Computed values

When S on O's site in HfZrO4 in Pc (polar orthorhombic phase, Hf and Zr in alternate (001) planes, charge +1, spin 1/2, on the O site with 2 Hf and 1 Zr at a mean 2.11 Å, about C1 symmetry, nucleus: O with 2 Hf at 2.07 to 2.20 Å and 1 Zr at 2.17 Å, 2.6 Å from the atom with the most spin) is calculated with HSE06 (remark: this charge is never the stable one), the isotropic ¹⁷O hyperfine coupling a is -23.5 MHz, the axial ¹⁷O hyperfine coupling b (A∥ = a + 2b) is -16.3 MHz, the net spin on the atom (in its Voronoi cell) is 0.097 electrons, the net s spin on the atom (in its PAW sphere) is 0.003 electrons and the net p spin on the atom (in its PAW sphere) is 0.084 electrons.

We ran HSE06 on a complex of Zn on the Ga site and a missing As atom in zinc-blende GaAs in F-43m (net spin 1 μB at charge +1 and 0 μB at charge 0, in a metastable form at charge 0) (remark: one charge is never the lowest (negative U); from an extrapolated curve; such values missed their lab check) and found that its relaxation energy (charge +1, from the geometry of charge 0) is 0.67 eV.

We ran PBEsol on the band of the Si-O stretch of OH bonded to Hf and Si (one mode per cell) at the reacting site before the step O-H* + O-Hf(OMe)3* → (O)2Hf(OMe)2* + MeOH (earlier: Hf(OMe)4 monomer binds at O-H and loses OMe as MeOH) on amorphous SiO2 slab bearing 4.1 OH per square nanometer of surface (1.5 nm² cell) (remark: not checked against measurements; one small patch, and a learned potential made the glass; rough, from few k-points) and found that its infrared intensity (per cell, summed over both in-plane directions) is 170 km/mol.

We ran RPBE//rev-vdW-DF2 on TaBr* decomposition into Ta* and Br* on the Al-terminated (110) surface of Al3Ta precovered with 9.3 C atoms per nm² (1.4 nm² cell) (remark: the layer has a lower arrangement that the search missed; the surface itself rearranges; the search may have missed a lower arrangement of the layer; may include a further rebuilding of the surface) and found that its energy of the transition state less that on the clean surface, both relative to the gas is -2.32 eV.

We ran RPBE on Mo migration along the coincidence-lattice interface of Rh(111) with Si-terminated 3C-SiC(111) (matched at 4:3 surface cells, rotated by 30°, SiC strained by 0.7% and 0.7%) (remark: the same calculation in r2SCAN missed its lab check; an idealized interface) and found that its activation energy including any defect formation (along [-101]) is 3.28 eV, its activation energy including any defect formation (along [1-21]) is 3.28 eV, its activation energy in the easiest direction minus the bulk's is -0.41 eV and its activation energy in the easiest direction minus the bulk's, plus the segregation energy is -0.48 eV.

When a complex of Cl on the C site and Sc on the Si site in 4H-SiC (4H polytype, charge -1, spin 1/2, on the hexagonal site of C and the quasi-cubic site of Si, about C1 symmetry, nucleus: Sc with 3 C at 2.06 to 2.14 Å and 1 Cl at 2.33 Å, part of the defect, 3.7 Å from the atom with the most spin) is calculated with r²SCAN on HSE06 geometries (remark: transition-metal guests' couplings missed their lab check), the isotropic ⁴⁵Sc hyperfine coupling a is 0.17 MHz and the axial ⁴⁵Sc hyperfine coupling b (A∥ = a + 2b) is 0.66 MHz.

We ran HSE06 on Ga replacing As near the interface of Al2O3 on As-terminated GaAs(001) (3.4 Å into the GaAs from interface 2, the lower As-terminated (001) face of GaAs against Al2O3, at a site bonded to 4 Ga) (remark: one site in one model; this method missed its lab check) and found that its transition level above valence band of GaAs (-1/-2) is 0.82 eV, its transition level below conduction band of GaAs (-1/-2) is 0.43 eV, its transition level above valence band of amorphous Al2O3 (-1/-2) is 4.48 eV and its transition level below conduction band of amorphous Al2O3 (-1/-2) is 0.96 eV.

We ran B2GP-PLYP-D3(BJ)//ωB97X-D3(BJ) on the gas-phase dissociative electron attachment e⁻ + NbF5(NMe3) → NbF4(NMe3) + F⁻ (remark: not checked against measurements) and found that its thermochemical threshold energy at 0 K is 2.04 eV.

We ran PBE0-D3(BJ)/SMD//B3LYP-D4 on Si–N bond cleavage in SiF3-NHBH2 (a cluster model of SiBN) by HF in aqueous solution (3 further explicit waters, etchant at 1 mol/L, associative path) (remark: this method missed its lab check) and found that its Gibbs energy of the reactant complex relative to the separated reactants (25 °C) is 25.9 kJ/mol, its Gibbs energy of the first transition state relative to the separated reactants (Si-F forms and 2 H transfers, 25 °C) is 33.4 kJ/mol, its Gibbs energy of the first intermediate relative to the separated reactants (adduct, 25 °C) is 5.6 kJ/mol, its Gibbs energy of the second transition state relative to the separated reactants (2 H transfers, 25 °C) is 42.7 kJ/mol, its Gibbs energy of the second intermediate relative to the separated reactants (adduct, 25 °C) is 24.1 kJ/mol and its Gibbs energy of the product complex relative to the separated reactants (25 °C) is -33.8 kJ/mol.

We ran PBEsol on Fe5 cluster on Rh(111) (lowest heaped or upright form) and found that its shortest Fe-Fe distance within the cluster is 2.33 Å, its shortest distance to a surface Rh atom is 2.39 Å, its net Bader charge on the cluster is 1.34 e, its net Hirshfeld spin moment on the cluster is 15.4 μB and its adhesion energy against the free cluster frozen in this shape (positive if bound) is 11.71 eV.

When cleavage through a sheet of Al on Ru sites in the (0001) plane of Ru in P63/mmc (7.9 Al per nm² or 1 per 2 primitive cells of the plane, neutral cell, cut between atomic planes 2.13 Å apart) is calculated with RPBE on rescaled r²SCAN geometries (remark: the same calculation in r2SCAN missed its lab check; may be of another magnetic state), the change in the relaxed work of separation per Al atom (its segregation energy from the crystal to the new surface, negative if it embrittles) is -0.72 eV and the relative change in the relaxed work of separation (from the pure crystal's) is -18.2 %.

When *CH3C(CH2)CH3 → *CH3C(CH2)CH2 + *H on NiAl(100) (Al-terminated) is calculated with RPBE//rev-vdW-DF2, the activation barrier from the adsorbed reactant is 1.18 eV and the energy of the transition state relative to the gas-phase reactant is 0.51 eV.